gaseous diethylzinc (ZnEt2), Zn atom (bonded to 2 C), free molecule by r²SCAN ΔSCF on r²SCAN+rVV10 geometries (remark: its lab check passed, but lacked some of these elements; its calibration, in a metal, may not carry over) => Zn 2p3/2 ionization potential (IP, relative to vacuum, aligned to one experimental line) 1028.42 eV
bare amorphous InGaZnO4, surface Zn atom (bonded to 3 O, and to F of the adsorbate; 1.6 Å below the adsorbate-free surface's top heavy atom) beside intact adsorbed BF3, coverage 0.86 per nm² by HSE06 ΔSCF on r²SCAN+rVV10 geometries (remark: its lab check passed, but had no case like this; one small patch, and a learned potential made the glass; its calibration, in a metal, may not carry over) => Zn 2p3/2 binding energy (referenced to the vacuum level of the adsorbate-free surface, calibrated to one measured line) 1027.84 eV
Si3N4(0001) (β phase, NH2: 6.0 nm⁻², NH: 6.0 nm⁻²), Zn atom (in C2H5Zn; bonded to C, and to 2 N of the surface) of the adsorbed product of the step N-H* + ZnEt2 → N-ZnEt* + C2H6, surface coverage 0.67 nm⁻² by HSE06 ΔSCF on r²SCAN+rVV10 geometries (remark: its lab check passed, but had no case like this; its calibration, in a metal, may not carry over; the product may have lower forms) => Zn 2p3/2 binding energy (referenced to the vacuum level of the adsorbate-free surface, calibrated to one measured line) 1025.37 eV
hydroxylated wurtzite ZnO(0001) (5.6 bridging OH/nm²), surface Zn atom (bonded to 5 O; 1.2 Å below the adsorbate-free surface's top heavy atom; one of 2 alike) beside the adsorbed product of the step OH* + EtSH → SEt* + H2O, surface coverage 0.92 nm⁻² by PBEsol ΔSCF on r²SCAN+rVV10 geometries (remark: its lab check passed, but had no case like this; the slab has an unscreened polarization field; the slab's own field lowers the top's lines by roughly 0.2 eV against the substrate's; its calibration, in a metal, may not carry over; the product may have lower forms) => Zn 2p3/2 binding energy (referenced to the vacuum level of the adsorbate-free surface, calibrated to one measured line) 1024.18 eV
adsorbate-free Rh(111), Zn atom (in C2H5Zn; bonded to C, and to 3 Rh of the surface) of reacted ZnEt2 (split into C2H5Zn (on Rh) and C2H5 (on Rh)), surface coverage 1.01 nm⁻² by r²SCAN ΔSCF on r²SCAN+rVV10 geometries (remark: its lab check passed, but had no case like this; its calibration, in a metal, may not carry over; other products may be lower) => Zn 2p3/2 core-level binding energy (CLBE, Fermi-level reference, aligned to one measured peak) 1020.75 eV
bare Ir(111), Zn atom (bonded to 3 Ir of the surface) of the adsorbed product of the step ZnEt* → Zn* + Et* (earlier: ZnEt2 dissociates at its bond to Et), coverage 0.98 per nm² by PBEsol ΔSCF on r²SCAN+rVV10 geometries (remark: its lab check passed, but had no case like this; its calibration, in a metal, may not carry over; the product may have lower forms) => Zn 2p3/2 core-level binding energy (CLBE, Fermi-level reference, aligned to one measured peak) 1021.10 eV
bare zinc-blende ZnS(110), surface Zn atom (bonded to 3 S; 0.5 Å below the surface's top heavy atom; one of 6 alike) by PBEsol ΔSCF on r²SCAN+rVV10 geometries (remark: its lab check passed, but had no case like this; its calibration, in a metal, may not carry over) => Zn 2p3/2 ionization potential (IP, relative to vacuum, aligned to one experimental line) 1027.54 eV
adsorbate-free Cu(111), Zn atom (bonded to 2 Cl, and to 3 Cu of the surface) of intact adsorbed ZnCl2, surface coverage 1.14 nm⁻² by r²SCAN ΔSCF on r²SCAN+rVV10 geometries (remark: its lab check passed, but had no case like this; its calibration, in a metal, may not carry over; at best metastable, as a reacted form is lower) => Zn 2p3/2 core-level binding energy (CLBE, Fermi-level reference, aligned to one measured peak) 1021.62 eV